Relaxed structures from a DFT study of Ru(tmm)(CO)3 adsorbed on Al-terminated RuAl(100) precovered with 5.0 C2H5 per nm²

They can include metastable forms and reference structures, such as a clean host or a free molecule. Learned potentials proposed many of the starting structures, and made any amorphous part.

A slab (Al72C23H46O3Ru55), relaxed in rev-vdW-DF2 with the first 72 atoms held:
199
Lattice="12.6974 0 0 0 12.6974 0 0 0 32.5" pbc="T T F"
Al 0 0 6
Al 4.233 0 6
Al 8.465 0 6
Al 2.116 2.116 6
Al 6.349 2.116 6
Al 10.581 2.116 6
Al 0 4.233 6
Al 4.233 4.233 6
Al 8.465 4.233 6
Al 2.116 6.349 6
Al 6.349 6.349 6
Al 10.581 6.349 6
Al 0 8.465 6
Al 4.233 8.465 6
Al 8.465 8.465 6
Al 2.116 10.581 6
Al 6.349 10.581 6
Al 10.581 10.581 6
Ru 2.116 0 7.496
Ru 6.349 0 7.496
Ru 10.581 0 7.496
Ru 0 2.116 7.496
Ru 4.233 2.116 7.496
Ru 8.465 2.116 7.496
Ru 2.116 4.233 7.496
Ru 6.349 4.233 7.496
Ru 10.581 4.233 7.496
Ru 0 6.349 7.496
Ru 4.233 6.349 7.496
Ru 8.465 6.349 7.496
Ru 2.116 8.465 7.496
Ru 6.349 8.465 7.496
Ru 10.581 8.465 7.496
Ru 0 10.581 7.496
Ru 4.233 10.581 7.496
Ru 8.465 10.581 7.496
Al 0 0 8.993
Al 4.233 0 8.993
Al 8.465 0 8.993
Al 2.116 2.116 8.993
Al 6.349 2.116 8.993
Al 10.581 2.116 8.993
Al 0 4.233 8.993
Al 4.233 4.233 8.993
Al 8.465 4.233 8.993
Al 2.116 6.349 8.993
Al 6.349 6.349 8.993
Al 10.581 6.349 8.993
Al 0 8.465 8.993
Al 4.233 8.465 8.993
Al 8.465 8.465 8.993
Al 2.116 10.581 8.993
Al 6.349 10.581 8.993
Al 10.581 10.581 8.993
Ru 2.116 0 10.489
Ru 6.349 0 10.489
Ru 10.581 0 10.489
Ru 0 2.116 10.489
Ru 4.233 2.116 10.489
Ru 8.465 2.116 10.489
Ru 2.116 4.233 10.489
Ru 6.349 4.233 10.489
Ru 10.581 4.233 10.489
Ru 0 6.349 10.489
Ru 4.233 6.349 10.489
Ru 8.465 6.349 10.489
Ru 2.116 8.465 10.489
Ru 6.349 8.465 10.489
Ru 10.581 8.465 10.489
Ru 0 10.581 10.489
Ru 4.233 10.581 10.489
Ru 8.465 10.581 10.489
Al 4.241 0.001 11.987
Al 2.113 2.129 11.955
Al 6.354 2.108 11.954
Al 10.578 2.115 11.951
Al 0.009 4.242 11.978
Al 4.233 4.232 11.979
Al 8.465 4.225 11.983
Al 6.337 6.349 11.955
Al 10.596 6.344 11.957
Al 2.115 6.35 11.975
Al 4.222 8.461 11.971
Al 8.461 8.469 11.982
Al 12.686 8.468 11.986
Al 2.116 10.575 11.959
Al 6.355 10.59 11.962
Al 10.575 10.584 11.959
Al 0.003 12.693 11.983
Al 8.464 12.687 12.004
Ru 0.001 2.106 13.491
Ru 4.235 2.116 13.479
Ru 8.469 2.113 13.505
Ru 6.351 4.233 13.495
Ru 10.572 4.233 13.508
Ru 2.146 4.277 13.541
Ru 4.2 6.314 13.53
Ru 8.463 6.333 13.491
Ru 0.034 6.371 13.54
Ru 2.073 8.446 13.518
Ru 6.364 8.465 13.491
Ru 10.559 8.464 13.485
Ru 4.233 10.61 13.511
Ru 8.464 10.572 13.547
Ru 12.693 10.59 13.512
Ru 2.117 12.695 13.505
Ru 6.358 12.693 13.54
Ru 10.591 12.693 13.506
Al 2.126 2.135 14.716
Al 6.352 2.121 14.736
Al 10.585 2.113 14.74
Al 6.328 6.346 14.74
Al 10.594 6.352 14.733
Al 4.227 8.465 14.733
Al 0.016 4.231 14.808
Al 2.111 10.566 14.756
Al 6.348 10.575 14.779
Al 10.58 10.579 14.765
Al 0.014 0.006 15.034
Al 4.224 0.035 15.041
Al 8.452 4.228 15.035
Al 8.456 8.415 15.03
Al 12.635 8.488 15.039
Al 8.492 0.005 15.062
Al 4.258 4.198 15.059
Al 2.119 6.386 15.063
O 0.245 4.118 16.947
H 10.194 9.501 16.871
C 8.221 8.098 17.023
C 12.211 8.664 17.027
H 11.497 10.738 16.966
C 4.145 0.145 17.053
C 0.148 0.211 17.056
C 8.819 0.173 17.055
H 9.599 0.957 17.142
H 5.144 3.042 17.138
C 4.536 3.965 17.058
C 8.459 4.17 17.051
C 2.221 6.631 17.065
H 7.604 7.18 17.078
H 4.061 7.848 17.051
H 0.626 1.205 17.17
H 5.963 5.638 17.169
H 2.554 8.783 17.237
H 1.516 11.175 17.197
H 3.16 0.581 17.307
H 10.349 3.066 17.325
C 11.172 9.742 17.328
H 4.882 0.895 17.387
H 7.744 3.39 17.366
H 8.041 5.117 17.43
H 11.829 7.687 17.384
H 6.537 9.426 17.382
H 9.318 11.95 17.416
H 11.828 0.334 17.47
H 2.635 5.705 17.494
H 1.2 6.725 17.469
C 3.043 7.835 17.515
H 9.174 7.806 17.505
H 3.631 10.766 17.55
H 7.086 1.391 17.619
H 3.581 3.704 17.557
H 10.465 4.813 17.593
H 0.425 8.864 17.614
H 5.355 11.114 17.607
C 9.802 3.941 17.734
C 5.24 5.092 17.815
C 7.525 9.195 17.825
H 8.098 10.136 17.834
C 4.363 11.542 17.825
C 0.93 11.856 17.855
C 7.66 0.522 17.988
C 0.393 4.131 18.11
H 6.949 12.386 18.075
H 4.538 5.847 18.187
H 10.951 9.886 18.403
H 0.275 11.206 18.448
H 3.235 7.877 18.602
H 1.666 12.287 18.551
H 5.831 4.736 18.676
H 9.711 3.771 18.821
H 7.332 8.916 18.876
H 4.307 11.667 18.922
H 7.993 0.776 19.01
H 1.868 1.639 19.188
H 12.083 1.524 19.369
Ru 0.568 4.059 19.985
C 1.873 2.231 20.103
C 1.989 5.342 20.244
C 12.155 2.123 20.278
C 11.815 5.268 20.386
H 2.854 2.424 20.54
O 2.855 6.063 20.475
O 10.944 5.976 20.64
H 11.237 2.234 20.857
C 0.719 2.214 20.956
C 0.756 3.149 22.043
H 1.711 3.357 22.528
H 12.564 3.275 22.661

A slab (Al72C23H46O3Ru55), relaxed in rev-vdW-DF2 with the first 72 atoms held:
199
Lattice="12.6974 0 0 0 12.6974 0 0 0 32.5" pbc="T T F"
Al 0 0 6
Al 4.233 0 6
Al 8.465 0 6
Al 2.116 2.116 6
Al 6.349 2.116 6
Al 10.581 2.116 6
Al 0 4.233 6
Al 4.233 4.233 6
Al 8.465 4.233 6
Al 2.116 6.349 6
Al 6.349 6.349 6
Al 10.581 6.349 6
Al 0 8.465 6
Al 4.233 8.465 6
Al 8.465 8.465 6
Al 2.116 10.581 6
Al 6.349 10.581 6
Al 10.581 10.581 6
Ru 2.116 0 7.496
Ru 6.349 0 7.496
Ru 10.581 0 7.496
Ru 0 2.116 7.496
Ru 4.233 2.116 7.496
Ru 8.465 2.116 7.496
Ru 2.116 4.233 7.496
Ru 6.349 4.233 7.496
Ru 10.581 4.233 7.496
Ru 0 6.349 7.496
Ru 4.233 6.349 7.496
Ru 8.465 6.349 7.496
Ru 2.116 8.465 7.496
Ru 6.349 8.465 7.496
Ru 10.581 8.465 7.496
Ru 0 10.581 7.496
Ru 4.233 10.581 7.496
Ru 8.465 10.581 7.496
Al 0 0 8.993
Al 4.233 0 8.993
Al 8.465 0 8.993
Al 2.116 2.116 8.993
Al 6.349 2.116 8.993
Al 10.581 2.116 8.993
Al 0 4.233 8.993
Al 4.233 4.233 8.993
Al 8.465 4.233 8.993
Al 2.116 6.349 8.993
Al 6.349 6.349 8.993
Al 10.581 6.349 8.993
Al 0 8.465 8.993
Al 4.233 8.465 8.993
Al 8.465 8.465 8.993
Al 2.116 10.581 8.993
Al 6.349 10.581 8.993
Al 10.581 10.581 8.993
Ru 2.116 0 10.489
Ru 6.349 0 10.489
Ru 10.581 0 10.489
Ru 0 2.116 10.489
Ru 4.233 2.116 10.489
Ru 8.465 2.116 10.489
Ru 2.116 4.233 10.489
Ru 6.349 4.233 10.489
Ru 10.581 4.233 10.489
Ru 0 6.349 10.489
Ru 4.233 6.349 10.489
Ru 8.465 6.349 10.489
Ru 2.116 8.465 10.489
Ru 6.349 8.465 10.489
Ru 10.581 8.465 10.489
Ru 0 10.581 10.489
Ru 4.233 10.581 10.489
Ru 8.465 10.581 10.489
Al 4.236 0.015 11.962
Al 2.131 2.12 11.96
Al 6.343 2.122 11.987
Al 10.582 2.105 11.955
Al 0.002 4.235 11.983
Al 4.228 4.229 11.986
Al 8.447 4.232 11.959
Al 2.123 6.341 11.959
Al 6.349 6.338 11.983
Al 10.586 6.364 11.963
Al 4.233 8.454 11.954
Al 8.481 8.47 11.96
Al 12.691 8.472 11.988
Al 2.097 10.581 11.96
Al 6.351 10.584 11.982
Al 10.577 10.577 11.986
Al 0 12.687 11.983
Al 8.473 12.691 11.96
Ru 2.093 -0.001 13.482
Ru 0.006 2.119 13.506
Ru 8.435 2.115 13.48
Ru 4.277 2.153 13.54
Ru 2.099 4.231 13.51
Ru 10.599 4.233 13.491
Ru 0 6.343 13.524
Ru 4.276 6.315 13.517
Ru 8.445 6.348 13.481
Ru 2.087 8.464 13.477
Ru 6.355 8.469 13.503
Ru 10.628 8.504 13.545
Ru 4.25 10.581 13.491
Ru 8.449 10.581 13.51
Ru 6.349 12.691 13.522
Ru 10.626 12.661 13.52
Ru 6.308 4.233 13.579
Ru 12.653 10.583 13.582
Al 4.215 0.016 14.746
Al 8.486 0.002 14.745
Al 2.139 2.115 14.749
Al 10.565 2.097 14.718
Al 8.464 4.233 14.742
Al 2.138 6.351 14.744
Al 10.564 6.365 14.748
Al 4.216 8.447 14.717
Al 8.486 8.464 14.746
Al 2.114 10.581 14.742
Al 0.028 0.022 15.069
Al 6.369 2.097 15.078
Al 4.188 4.246 15.075
Al 12.684 4.224 15.056
Al 6.378 6.369 15.057
Al 0.027 8.446 15.078
Al 6.336 10.573 15.056
Al 10.534 10.596 15.086
H 8.037 8.314 16.941
H 8.564 12.215 16.947
H 1.724 1.92 16.999
H 2.208 5.822 16.953
C 0.224 0.306 17.071
C 6.571 1.99 17.086
C 12.42 4.227 17.066
C 3.888 4.397 17.073
H 11.184 6.053 17.132
C 6.559 6.684 17.053
C 0.268 8.381 17.087
C 6.082 10.579 17.067
C 10.213 10.752 17.084
H 4.822 12.389 17.137
H 1.392 10.267 17.241
H 8.691 2.482 17.341
H 10.26 4.537 17.292
H 2.403 8.805 17.339
H 3.922 10.86 17.301
H 10.131 0.218 17.417
H 2.402 0.309 17.353
H 6.735 0.932 17.36
H 12.078 0.942 17.399
H 12.31 3.177 17.394
H 3.33 3.501 17.405
H 7.621 3.901 17.383
H 3.764 6.559 17.407
H 8.729 6.732 17.396
H 0.419 7.329 17.391
H 5.698 7.309 17.352
H 5.985 9.531 17.403
H 9.627 9.869 17.402
C 1.526 0.955 17.53
C 3.152 5.652 17.529
C 7.84 7.372 17.514
C 9.498 12.024 17.532
H 5.61 2.266 17.555
H 4.859 4.342 17.591
H 0.634 4.59 17.57
C 11.212 5.025 17.563
H 6.44 5.736 17.606
H 12.018 8.688 17.564
C 1.423 9.225 17.629
H 11.173 10.677 17.621
H 6.992 10.956 17.563
C 4.867 11.362 17.568
H 0.094 12.048 17.605
C 7.7 2.835 17.681
H 1.533 1.236 18.599
H 2.814 5.621 18.581
H 7.814 7.714 18.564
H 9.149 11.998 18.581
H 11.195 5.173 18.657
H 1.432 9.317 18.73
H 4.856 11.51 18.663
H 7.725 2.826 18.785
O 4.638 8.004 19.747
O 8.478 5.286 20.105
O 4.25 3.298 20.29
C 5.067 7.113 20.341
C 7.435 5.447 20.568
C 4.82 4.222 20.676
Ru 5.754 5.709 21.458
C 6.528 7.054 23.087
H 6.098 8.057 23.071
C 4.329 6.044 23.168
H 3.848 7.023 23.155
H 7.608 7 23.227
C 6.304 4.66 23.371
H 3.676 5.194 23.369
H 7.379 4.547 23.519
C 5.714 5.958 23.53
H 5.698 3.778 23.581

A slab (Al72C23H46O3Ru55), relaxed in rev-vdW-DF2 with the first 72 atoms held:
199
Lattice="12.6974 0 0 0 12.6974 0 0 0 32.5" pbc="T T F"
Al 0 0 6
Al 4.233 0 6
Al 8.465 0 6
Al 2.116 2.116 6
Al 6.349 2.116 6
Al 10.581 2.116 6
Al 0 4.233 6
Al 4.233 4.233 6
Al 8.465 4.233 6
Al 2.116 6.349 6
Al 6.349 6.349 6
Al 10.581 6.349 6
Al 0 8.465 6
Al 4.233 8.465 6
Al 8.465 8.465 6
Al 2.116 10.581 6
Al 6.349 10.581 6
Al 10.581 10.581 6
Ru 2.116 0 7.496
Ru 6.349 0 7.496
Ru 10.581 0 7.496
Ru 0 2.116 7.496
Ru 4.233 2.116 7.496
Ru 8.465 2.116 7.496
Ru 2.116 4.233 7.496
Ru 6.349 4.233 7.496
Ru 10.581 4.233 7.496
Ru 0 6.349 7.496
Ru 4.233 6.349 7.496
Ru 8.465 6.349 7.496
Ru 2.116 8.465 7.496
Ru 6.349 8.465 7.496
Ru 10.581 8.465 7.496
Ru 0 10.581 7.496
Ru 4.233 10.581 7.496
Ru 8.465 10.581 7.496
Al 0 0 8.993
Al 4.233 0 8.993
Al 8.465 0 8.993
Al 2.116 2.116 8.993
Al 6.349 2.116 8.993
Al 10.581 2.116 8.993
Al 0 4.233 8.993
Al 4.233 4.233 8.993
Al 8.465 4.233 8.993
Al 2.116 6.349 8.993
Al 6.349 6.349 8.993
Al 10.581 6.349 8.993
Al 0 8.465 8.993
Al 4.233 8.465 8.993
Al 8.465 8.465 8.993
Al 2.116 10.581 8.993
Al 6.349 10.581 8.993
Al 10.581 10.581 8.993
Ru 2.116 0 10.489
Ru 6.349 0 10.489
Ru 10.581 0 10.489
Ru 0 2.116 10.489
Ru 4.233 2.116 10.489
Ru 8.465 2.116 10.489
Ru 2.116 4.233 10.489
Ru 6.349 4.233 10.489
Ru 10.581 4.233 10.489
Ru 0 6.349 10.489
Ru 4.233 6.349 10.489
Ru 8.465 6.349 10.489
Ru 2.116 8.465 10.489
Ru 6.349 8.465 10.489
Ru 10.581 8.465 10.489
Ru 0 10.581 10.489
Ru 4.233 10.581 10.489
Ru 8.465 10.581 10.489
Al 10.578 10.586 11.947
Al 0.012 0.02 11.993
Al 8.463 0.002 11.985
Al 2.114 2.108 11.981
Al 6.349 2.121 11.957
Al 10.599 2.113 11.962
Al 4.225 4.224 11.965
Al 8.464 4.244 11.984
Al 12.681 4.226 11.982
Al 2.116 6.343 11.982
Al 10.572 6.343 11.964
Al 6.351 6.353 11.974
Al 0.006 8.453 11.957
Al 4.24 8.475 11.964
Al 8.462 8.462 11.982
Al 2.119 10.588 11.982
Al 6.343 10.574 11.966
Al 4.231 12.688 11.98
Ru 0.057 2.132 13.543
Ru 4.206 2.075 13.485
Ru 8.471 2.119 13.505
Ru 2.067 4.225 13.522
Ru 10.551 4.232 13.489
Ru 6.383 4.27 13.501
Ru 0.028 6.313 13.521
Ru 4.227 6.348 13.482
Ru 6.388 8.439 13.511
Ru 2.117 8.45 13.516
Ru 10.559 8.465 13.466
Ru 0.027 10.597 13.47
Ru 4.195 10.612 13.509
Ru 8.467 10.594 13.517
Ru 6.365 12.691 13.503
Ru 10.567 12.693 13.496
Ru 2.134 0.011 13.571
Ru 8.423 6.353 13.568
Al 6.33 2.134 14.718
Al 10.612 2.115 14.735
Al 4.234 4.211 14.715
Al 10.579 6.353 14.743
Al 4.251 8.481 14.742
Al 12.678 8.457 14.737
Al 6.33 10.56 14.75
Al 10.614 10.571 14.738
Al 12.683 0.009 14.931
Al 2.144 6.31 15.043
Al 2.092 10.567 15.008
Al 8.446 0.01 15.083
Al 2.163 2.146 15.077
Al 12.626 4.234 15.059
Al 8.469 4.257 15.093
Al 6.298 6.363 15.054
Al 8.483 8.49 15.054
Al 4.273 12.691 15.051
H 10.691 2.544 16.929
H 3.832 4.163 16.866
H 4.407 8.045 16.89
H 8.45 2.682 16.979
H 7.005 3.664 17.025
C 8.115 3.734 17.028
C 12.098 4.237 17.023
C 5.987 6.495 17.045
H 10.787 7.64 17.026
H 0.846 8.084 16.986
C 8.797 8.55 17.049
H 6.171 10.935 16.971
C 4.687 12.561 17.031
C 8.883 0.004 17.066
H 9.779 0.655 17.09
C 2.448 2.455 17.072
H 11.333 5.029 17.14
C 2.124 6.316 17.06
C 1.806 10.653 17.068
C 0.07 12.482 17.055
H 11.736 0.086 17.328
H 0.847 0.527 17.264
H 5.449 0.629 17.258
H 4.633 2.612 17.255
H 9.455 6.488 17.298
H 9.138 9.563 17.328
H 4.497 10.395 17.271
H 11.012 10.533 17.289
C 0.428 11.094 17.323
H 9.295 11.69 17.257
C 3.725 3.206 17.438
H 2 5.287 17.425
H 5.419 5.608 17.378
H 3.112 6.63 17.421
H 2.523 11.407 17.414
C 11.543 2.925 17.548
H 1.586 3.025 17.451
H 6.963 6.421 17.548
C 9.806 7.51 17.524
C 5.299 7.767 17.516
H 5.971 8.633 17.477
H 2.045 9.687 17.528
C 5.21 11.205 17.482
H 2.445 1.508 17.634
H 12.31 2.145 17.555
C 1.041 7.211 17.648
H 7.856 8.412 17.602
C 12.012 10.254 17.647
H 3.818 0.131 17.652
H 0.236 4.542 17.67
H 0.082 6.686 17.753
H 12.148 9.192 17.837
H 7.343 1.251 18.041
C 7.987 0.384 18.252
C 8.551 4.31 18.379
H 9.626 4.535 18.417
H 3.755 3.542 18.49
H 4.888 7.708 18.54
H 7.335 12.249 18.545
H 11.121 2.985 18.566
H 8.021 5.24 18.626
H 10.01 7.538 18.61
H 1.295 7.638 18.634
H 5.46 11.154 18.556
H 8.584 0.641 19.142
H 8.341 3.601 19.198
Ru 12.38 11.658 19.336
C 10.612 11.371 20.022
C 0.766 10.501 20.334
C 0.145 0.448 20.444
O 9.64 11.005 20.535
O 1.362 9.74 20.976
O 0.419 1.375 21.079

A slab (Al72C23H46O3Ru55), relaxed in rev-vdW-DF2 with the first 72 atoms held:
199
Lattice="12.6974 0 0 0 12.6974 0 0 0 32.5" pbc="T T F"
Al 0 0 6
Al 4.233 0 6
Al 8.465 0 6
Al 2.116 2.116 6
Al 6.349 2.116 6
Al 10.581 2.116 6
Al 0 4.233 6
Al 4.233 4.233 6
Al 8.465 4.233 6
Al 2.116 6.349 6
Al 6.349 6.349 6
Al 10.581 6.349 6
Al 0 8.465 6
Al 4.233 8.465 6
Al 8.465 8.465 6
Al 2.116 10.581 6
Al 6.349 10.581 6
Al 10.581 10.581 6
Ru 2.116 0 7.496
Ru 6.349 0 7.496
Ru 10.581 0 7.496
Ru 0 2.116 7.496
Ru 4.233 2.116 7.496
Ru 8.465 2.116 7.496
Ru 2.116 4.233 7.496
Ru 6.349 4.233 7.496
Ru 10.581 4.233 7.496
Ru 0 6.349 7.496
Ru 4.233 6.349 7.496
Ru 8.465 6.349 7.496
Ru 2.116 8.465 7.496
Ru 6.349 8.465 7.496
Ru 10.581 8.465 7.496
Ru 0 10.581 7.496
Ru 4.233 10.581 7.496
Ru 8.465 10.581 7.496
Al 0 0 8.993
Al 4.233 0 8.993
Al 8.465 0 8.993
Al 2.116 2.116 8.993
Al 6.349 2.116 8.993
Al 10.581 2.116 8.993
Al 0 4.233 8.993
Al 4.233 4.233 8.993
Al 8.465 4.233 8.993
Al 2.116 6.349 8.993
Al 6.349 6.349 8.993
Al 10.581 6.349 8.993
Al 0 8.465 8.993
Al 4.233 8.465 8.993
Al 8.465 8.465 8.993
Al 2.116 10.581 8.993
Al 6.349 10.581 8.993
Al 10.581 10.581 8.993
Ru 2.116 0 10.489
Ru 6.349 0 10.489
Ru 10.581 0 10.489
Ru 0 2.116 10.489
Ru 4.233 2.116 10.489
Ru 8.465 2.116 10.489
Ru 2.116 4.233 10.489
Ru 6.349 4.233 10.489
Ru 10.581 4.233 10.489
Ru 0 6.349 10.489
Ru 4.233 6.349 10.489
Ru 8.465 6.349 10.489
Ru 2.116 8.465 10.489
Ru 6.349 8.465 10.489
Ru 10.581 8.465 10.489
Ru 0 10.581 10.489
Ru 4.233 10.581 10.489
Ru 8.465 10.581 10.489
Al 4.236 0.014 11.962
Al 2.131 2.121 11.96
Al 6.342 2.123 11.986
Al 10.584 2.106 11.954
Al 0.002 4.235 11.983
Al 4.227 4.229 11.984
Al 8.448 4.234 11.959
Al 2.124 6.342 11.959
Al 6.349 6.342 11.982
Al 10.585 6.364 11.963
Al 4.235 8.455 11.955
Al 8.481 8.469 11.962
Al 12.691 8.471 11.986
Al 2.099 10.581 11.96
Al 6.351 10.583 11.983
Al 10.576 10.577 11.986
Al 0 12.688 11.983
Al 8.473 12.689 11.959
Ru 2.095 -0.001 13.481
Ru 0.007 2.119 13.505
Ru 8.438 2.116 13.472
Ru 4.275 2.156 13.539
Ru 2.101 4.232 13.509
Ru 10.599 4.233 13.494
Ru 0.001 6.344 13.522
Ru 4.277 6.313 13.519
Ru 8.443 6.348 13.483
Ru 2.088 8.464 13.476
Ru 6.356 8.468 13.508
Ru 10.628 8.504 13.544
Ru 4.251 10.582 13.495
Ru 8.45 10.58 13.511
Ru 6.35 12.69 13.522
Ru 10.626 12.662 13.519
Ru 6.304 4.239 13.574
Ru 12.654 10.582 13.58
Al 4.216 0.019 14.745
Al 8.486 0.005 14.741
Al 2.137 2.116 14.748
Al 10.566 2.098 14.719
Al 8.461 4.232 14.741
Al 2.138 6.352 14.743
Al 10.564 6.366 14.748
Al 4.216 8.446 14.718
Al 8.488 8.463 14.749
Al 2.114 10.581 14.741
Al 0.029 0.02 15.064
Al 6.371 2.1 15.055
Al 4.186 4.247 15.082
Al 12.687 4.227 15.055
Al 6.375 6.37 15.069
Al 0.027 8.446 15.076
Al 6.339 10.574 15.058
Al 10.535 10.597 15.085
H 2.227 5.881 16.94
H 1.728 1.905 16.998
H 8.104 8.219 17.028
H 8.573 12.212 16.969
C 0.218 0.301 17.063
C 6.636 2.085 17.059
H 7.732 3.995 17.065
C 12.451 4.236 17.066
C 3.858 4.397 17.081
C 6.558 6.649 17.072
C 0.271 8.384 17.084
C 6.105 10.581 17.072
C 10.217 10.742 17.085
H 11.206 6.055 17.151
H 1.381 10.28 17.227
H 4.925 12.442 17.167
H 8.759 2.555 17.301
H 10.294 4.532 17.31
H 2.401 8.826 17.337
H 3.96 10.952 17.322
H 10.146 0.205 17.442
H 2.393 0.295 17.375
H 12.074 0.941 17.384
H 6.834 1.047 17.383
H 12.356 3.189 17.404
H 3.261 3.518 17.391
H 3.799 6.559 17.428
H 8.733 6.588 17.372
H 0.432 7.335 17.389
H 5.732 7.316 17.384
H 5.974 9.533 17.401
H 9.626 9.858 17.394
C 1.518 0.945 17.535
H 5.688 2.37 17.549
C 7.771 2.987 17.541
C 3.155 5.674 17.532
C 7.874 7.256 17.549
C 9.509 12.012 17.547
H 4.814 4.31 17.624
H 0.67 4.612 17.552
C 11.244 5.025 17.576
H 6.387 5.703 17.612
H 12.019 8.683 17.562
C 1.418 9.242 17.623
H 11.176 10.656 17.621
H 7.035 10.918 17.559
C 4.927 11.411 17.589
H 0.078 12.044 17.599
H 1.505 1.235 18.601
H 7.762 3.181 18.626
H 2.796 5.645 18.577
H 7.875 7.52 18.622
H 9.17 11.972 18.6
H 11.239 5.167 18.672
H 1.42 9.342 18.723
H 4.928 11.547 18.685
O 10.833 2.09 19.508
H 7.426 0.531 19.747
C 10.026 2.165 20.329
H 6.167 1.727 20.376
C 7.055 1.127 20.582
O 7.668 5.072 21.016
C 8.065 4.021 21.276
H 8.976 12.112 21.323
Ru 8.674 2.246 21.686
C 7.305 0.683 21.922
C 8.572 0.039 22.121
H 6.03 2.216 22.808
C 6.923 1.607 22.951
C 9.845 2.725 23.13
H 8.876 12.472 23.134
H 7.187 1.382 23.985
O 10.531 2.983 24.019
